Simulation summary

In2AlBSb4 (Amm2) was studied in r²SCAN, where its ρ equals 5.382 g cm⁻³, its average nearest-neighbour interatomic distance equals 2.539 angstrom, its lattice parameter a equals 4.314 angstrom, its b-axis length equals 8.649 angstrom and its lattice parameter c equals 12.48 angstrom.
Within GGA-PBEsol, monoclinic Ba2 O6 Sm1 Zr1 (C2/m) is found to have a ρ of 6.622 g cm⁻³, an average nearest-neighbour interatomic distance of 2.220 angstrom, a lattice parameter a of 10.39 angstrom, a b-axis length of 5.996 angstrom, a lattice parameter c of 6.050 angstrom and a β (conventional cell) of 125.4 °.
tetragonal Si2 Sn1 (I4$_{1}$/amd) was studied in r²SCAN, where its ρ equals 3.938 g cm⁻³, its average nearest-neighbour interatomic distance equals 2.465 angstrom, its lattice parameter a equals 4.096 angstrom, its lattice parameter c equals 17.58 angstrom and its Sn-site bond length averaged over the 4 nearest neighbours equals 2.576 angstrom.
Within r²SCAN, cubic Ga1 Mn2 Ti1 (Fm$\bar{3}$m) ((001)-plane biaxial strain: +2.4%) (remark: doubtful) is found to have a ρ of 6.467 g cm⁻³, an average nearest-neighbour interatomic distance of 2.668 angstrom, a minimum first-shell distance around Ga of 2.668 angstrom, a distance from gallium to the furthest atom in its first coordination sphere of 2.668 angstrom and an out-of-plane strain normal to (001) of -2.231 %.
tetragonal Cu1 Ta1 Zn2 (P4/mmm) was studied in r²SCAN, where its ρ equals 11.05 g cm⁻³, its average nearest-neighbour interatomic distance equals 2.603 angstrom, its lattice parameter a equals 2.812 angstrom, its lattice parameter c equals 7.129 angstrom and its Ta-site bond length averaged over the 12 nearest neighbours equals 2.815 angstrom.
cubic Ba1 O6 Pd1 Sr1 Zr1 (F$\bar{4}$3m) was studied in r²SCAN, where its ρ equals 6.433 g cm⁻³, its average nearest-neighbour interatomic distance equals 2.176 angstrom, its lattice parameter a equals 8.120 angstrom, its mean Ba–neighbor distance (12 nearest neighbors) equals 2.871 angstrom and its mean Sr–neighbor distance (12 nearest neighbors) equals 2.871 angstrom.
Within GGA-PBEsol, tetragonal Fe1 Rh2 Ta1 (P4/mmm) is found to have a ρ of 13.45 g cm⁻³, an average nearest-neighbour interatomic distance of 2.673 angstrom, a lattice parameter a of 3.826 angstrom, a lattice parameter c of 3.733 angstrom and a Fe-site bond length averaged over the 12 nearest neighbours of 2.684 angstrom.
Within HSE, trigonal Cs4 Pb1 Sb4 Sn3 (P3m1) is found to have a ρ of 5.209 g cm⁻³, an average nearest-neighbour interatomic distance of 3.224 angstrom, a lattice parameter a of 9.102 angstrom, a lattice parameter c of 7.030 angstrom, a mean Sn–neighbor distance (3 nearest neighbors) of 2.941 angstrom and a mean Pb–neighbor distance (3 nearest neighbors) of 3.011 angstrom.
Within GGA-PBEsol, tetragonal Al4 Cu1 Ir1 (I422) is found to have a ρ of 6.700 g cm⁻³, an average nearest-neighbour interatomic distance of 2.545 angstrom, a mean Cu–neighbor distance (10 nearest neighbors) of 2.559 angstrom and a mean Ir–neighbor distance (10 nearest neighbors) of 2.559 angstrom.
Within GGA-PBEsol, tetragonal Al4 P1 Sb4 Sc1 (I$\bar{4}$) is found to have a ρ of 3.958 g cm⁻³, an average nearest-neighbour interatomic distance of 2.546 angstrom, a lattice parameter a of 9.570 angstrom, a lattice parameter c of 6.147 angstrom, a mean P–neighbor distance (4 nearest neighbors) of 2.399 angstrom and a mean Sb–neighbor distance (4 nearest neighbors) of 2.705 angstrom.
Within r²SCAN, orthorhombic Ag5 Pt1 (Pmmm) is found to have a ρ of 12.08 g cm⁻³, an average nearest-neighbour interatomic distance of 2.837 angstrom, a lattice parameter a of 2.861 angstrom, a b-axis length of 4.101 angstrom, a lattice parameter c of 8.607 angstrom and a Pt-site bond length averaged over the 12 nearest neighbours of 2.863 angstrom.
rhombohedral O1 Pt3 S5 (R3) was studied in r2SCAN+D3(BJ), where its ρ equals 8.063 g cm⁻³, its average nearest-neighbour interatomic distance equals 2.269 angstrom, its lattice parameter a equals 6.013 angstrom, its lattice parameter c equals 15.03 angstrom, its mean O–neighbor distance (3 nearest neighbors) equals 2.157 angstrom and its mean S–neighbor distance (3 nearest neighbors) equals 2.363 angstrom.